Computed values

compound, case, functional, remark, length of the new Mo-O bond in the product [Å]
"a-Si₂N₂O with NH₂, OH and NH surface densities of 1.7, 3.4 and 3.4 nm⁻²", "reaction O-H* + MoOCl4 → O-MoOCl3* + HCl, 1.18 nm² cell", r2SCAN+rVV10, its edge-sharing tetrahedra may be unusually reactive; one patch of a glass that a learned potential made; the slab has a lower form, 1.84
4H-SiC(0001) with 1 ML of OH (one atop each surface Si), "reaction Mo(CO)6 → Mo(CO)5* + CO, 0.98 nm² cell", r2SCAN+rVV10, on the hexagonally stacked one of this polytype's two terraces, 2.48